Simulation summary

compound, symmetry, theory, result
La8AsSe3S4, "R-3m, #166", r2SCAN+rVV10, electric field gradient (EFG) V_zz at arsenic nuclei -0.59 ×10²¹ V/m²; EFG asymmetry parameter η at the As site 0.00; modulus of the arsenic nuclear quadrupole coupling e²Qq/h 4.47 MHz; highest NQR transition frequency for As 2.24 MHz; electric field gradient (EFG) V_zz at selenium nuclei -1.08 ×10²¹ V/m²; EFG asymmetry parameter η at the Se site 0.24
Cs2LiAgCl4, "P4mm, #99", r2SCAN+rVV10, electric field gradient (EFG) V_zz at lithium nuclei -0.03 ×10²¹ V/m²; EFG asymmetry parameter η at the Li site 0.00; modulus of the lithium nuclear quadrupole coupling e²Qq/h 0.029 MHz; highest NQR transition frequency for Li 0.014 MHz; electric field gradient (EFG) V_zz at silver nuclei -2.20 ×10²¹ V/m²; EFG asymmetry parameter η at the Ag site 0.00
YRhAs, Pnma, r²SCAN, electric field gradient (EFG) V_zz at yttrium nuclei -3.74 ×10²¹ V/m²; EFG asymmetry parameter η at the Y site 0.84; electric field gradient (EFG) V_zz at rhodium nuclei 4.67 ×10²¹ V/m²; EFG asymmetry parameter η at the Rh site 0.46; electric field gradient (EFG) V_zz at arsenic nuclei -5.52 ×10²¹ V/m²; EFG asymmetry parameter η at the As site 0.87
La2In3Sn3, "Pmmm, #47", r²SCAN, electric field gradient (EFG) V_zz at lanthanum nuclei 0.90 ×10²¹ V/m²; EFG asymmetry parameter η at the La site 0.52; modulus of the lanthanum nuclear quadrupole coupling e²Qq/h 4.50 MHz; highest NQR transition frequency for La 0.937 MHz
FeNi2B, Pnma, r²SCAN, electric field gradient (EFG) V_zz at boron nuclei -0.37 ×10²¹ V/m²; EFG asymmetry parameter η at the B site 0.73; modulus of the boron nuclear quadrupole coupling e²Qq/h 0.362 MHz; highest NQR transition frequency for B 0.196 MHz
K3Ag2MgF9, "P4/mmm, #123", r²SCAN, electric field gradient (EFG) V_zz at silver nuclei -5.40 ×10²¹ V/m²; EFG asymmetry parameter η at the Ag site 0.00; electric field gradient (EFG) V_zz at magnesium nuclei -2.01 ×10²¹ V/m²; EFG asymmetry parameter η at the Mg site 0.00; modulus of the magnesium nuclear quadrupole coupling e²Qq/h 9.67 MHz; highest NQR transition frequency for Mg 2.90 MHz
Rb2LiGaBi2, "Ibam, #72", r2SCAN+rVV10, electric field gradient (EFG) V_zz at bismuth nuclei -51.3 ×10²¹ V/m²; EFG asymmetry parameter η at the Bi site 0.11; modulus of the bismuth nuclear quadrupole coupling e²Qq/h 524 MHz; highest NQR transition frequency for Bi 87.2 MHz
ZrAgZn14, "Amm2, #38", r²SCAN, electric field gradient (EFG) V_zz at zirconium nuclei 2.37 ×10²¹ V/m²; EFG asymmetry parameter η at the Zr site 0.10; modulus of the zirconium nuclear quadrupole coupling e²Qq/h 10.1 MHz; highest NQR transition frequency for Zr 3.02 MHz; electric field gradient (EFG) V_zz at silver nuclei -6.66 ×10²¹ V/m²; EFG asymmetry parameter η at the Ag site 0.04